LuAlO$_3$ in No. 74, Cd dopant on an Al site ($\mathrm{Cd_{Al}}$), 1 of 8 replaced
functional: DFT-LDA
remark: doubtful: it includes the strain energy of another functional's geometry
substitution energy: 8.95 eV

ZnSnBi2 in I-42d, Pb substituting for Sn, 1 in 8
functional: DFT-LDA
remark: doubtful: it includes the strain energy of another functional's geometry
substitution energy: 0.23 eV

cubic ZrV$_2$O$_7$ in No. 205, Fe dopant on a Zr site ($\mathrm{Fe_{Zr}}$), 1 of 4 replaced
functional: HSE06 hybrid DFT
substitution energy: 9.05 eV

Cu$_2$HgSiSeTe$_3$ in No. 8, In dopant on a Hg site ($\mathrm{In_{Hg}}$), 1 of 4 replaced
functional: GGA-PBEsol
substitution energy: 0.19 eV

thortveitite-type In2Ge2O7 in C2/m, P substituting for In, 1 in 6
functional: GGA-PBEsol
substitution energy: 2.08 eV

In$_8$P$_3$As$_5$ in No. 156, Al dopant on an In site ($\mathrm{Al_{In}}$) (site 3 of 8), 1 of 24 replaced
functional: SevenNet-0 (machine-learned potential)
substitution energy: -0.61 eV

NbW$_2$MoTe$_8$ in No. 25, Sb dopant on a Te site ($\mathrm{Sb_{Te}}$) (next to 1 Nb and 2 W), 1 of 16 replaced
functional: r²SCAN+rVV10
substitution energy: 1.18 eV

A15 Nb$_3$Pt in No. 223, W dopant on a Nb site ($\mathrm{W_{Nb}}$), 1 of 24 replaced
functional: r2SCAN meta-GGA
substitution energy: 0.70 eV

Ca$_2$Pd$_6$Sb$_3$ in No. 157, In dopant on a Sb site ($\mathrm{In_{Sb}}$), 1 of 9 replaced
functional: rev-vdW-DF2
remark: doubtful: it includes the strain energy of another functional's geometry
substitution energy: 0.32 eV

Ti2WAl in P4/mmm, Ni substituting for Al, 1 in 8
functional: r2SCAN meta-GGA
substitution energy: 0.95 eV

PtNi$_3$Si$_4$ in No. 11, Zn dopant on a Si site ($\mathrm{Zn_{Si}}$) (next to 6 Ni and 2 Si), 1 of 16 replaced
functional: HSE06 hybrid DFT
substitution energy: 0.35 eV

Ba2SiTe4 in P21/m, La substituting for Ba (site 2 of 2), 1 in 8
functional: r2SCAN meta-GGA
substitution energy: 1.25 eV

CaAuZn$_3$ in No. 15, In dopant on an Au site ($\mathrm{In_{Au}}$), 1 of 6 replaced
functional: DFT-LDA
remark: doubtful: it includes the strain energy of another functional's geometry
substitution energy: 0.83 eV

B3 MgSe, Sn dopant on a Mg site ($\mathrm{Sn_{Mg}}$), 1 of 27 replaced
functional: SG4
substitution energy: 2.50 eV

Hf$_5$RuZn$_4$ in No. 123, Ti dopant on a Hf site ($\mathrm{Ti_{Hf}}$) (site 1 of 3), 1 of 20 replaced
functional: r²SCAN+rVV10
substitution energy: 0.04 eV

chalcopyrite ZnGeAs$_2$ in No. 122, In dopant on a Ge site ($\mathrm{In_{Ge}}$), 1 of 10 replaced
functional: PET-MAD-S 1.6 (machine-learned potential)
substitution energy: -0.18 eV

epsilon-FeSi in P213, Cu substituting for Fe, 1 in 16
functional: HSE06 hybrid DFT
remark: doubtful: it includes the strain energy of another functional's geometry
substitution energy: 1.14 eV

ScInS3 in Cc, P substituting for S (next to 2 In and 1 Sc), 1 in 18
functional: r²SCAN+D3(BJ)
substitution energy: 2.64 eV

SrZn$_4$Si$_3$ in No. 123, Ba dopant on a Sr site ($\mathrm{Ba_{Sr}}$), 1 of 4 replaced
functional: r²SCAN-L
remark: doubtful: it includes the strain energy of another functional's geometry
substitution energy: -0.08 eV

Au in No. 225, Na substitutional ($\mathrm{Na_{Au}}$), 1 of 27 replaced
functional: HSE06 hybrid DFT
substitution energy: -0.68 eV

SrMgInAl$_2$ in No. 44, Ca dopant on a Sr site ($\mathrm{Ca_{Sr}}$), 1 of 9 replaced
functional: r2SCAN meta-GGA
substitution energy: 0.26 eV

D022 NbAl3 in I4/mmm, Hg substituting for Al (site 2 of 2), 1 in 27
functional: rMS-RPBEl
remark: doubtful: it includes the strain energy of another functional's geometry
substitution energy: 0.92 eV

chalcopyrite-type CuPN$_2$, Au dopant on a P site ($\mathrm{Au_{P}}$), 1 of 8 replaced
functional: r2SCAN meta-GGA
remark: doubtful
substitution energy: 6.63 eV

MgCd$_3$SeTe$_3$ in No. 38, Sb dopant on a Se site ($\mathrm{Sb_{Se}}$), 1 of 4 replaced
functional: r2SCAN meta-GGA
substitution energy: 2.21 eV

SnGe$_{11}$ in No. 115, P dopant on a Ge site ($\mathrm{P_{Ge}}$) (site 1 of 6), 1 of 44 replaced
functional: GGA-PBEsol
remark: doubtful
substitution energy: 0.33 eV

BaSrS$_2$O$_8$ in No. 164, N dopant on an O site ($\mathrm{N_{O}}$) (1-fold site), 1 of 24 replaced
functional: SevenNet-l3i5 (machine-learned potential)
substitution energy: 4.55 eV

Sr-åkermanite (Sr$_2$MgSi$_2$O$_7$) in No. 113, Lu dopant on a Sr site ($\mathrm{Lu_{Sr}}$), 1 of 8 replaced
functional: rVV10
remark: doubtful: it includes the strain energy of another functional's geometry
substitution energy: 1.90 eV

YCo$_4$Al in No. 187, Rh dopant on a Co site ($\mathrm{Rh_{Co}}$) (6-fold site), 1 of 24 replaced
functional: r2SCAN meta-GGA
substitution energy: -0.45 eV

eta-carbide-type Ti$_4$Ni$_2$O, Mn dopant on a Ni site ($\mathrm{Mn_{Ni}}$), 1 of 8 replaced
functional: r²SCAN+rVV10
substitution energy: 0.62 eV

Mg$_3$Zr$_4$ in No. 176, Al dopant on a Mg site ($\mathrm{Al_{Mg}}$), 1 of 12 replaced
functional: DFT-LDA
remark: doubtful: it includes the strain energy of another functional's geometry
substitution energy: -0.64 eV

Zn$_6$S$_2$Se$_3$Te in No. 8, Br dopant on a Se site ($\mathrm{Br_{Se}}$) (site 2 of 3), 1 of 9 replaced
functional: HSE06 hybrid DFT
remark: doubtful: it includes the strain energy of another functional's geometry
substitution energy: 2.02 eV

MgPt$_5$As in No. 123, Ag dopant on a Mg site ($\mathrm{Ag_{Mg}}$), 1 of 4 replaced
functional: PET-OMAD-S (machine-learned potential)
substitution energy: 2.74 eV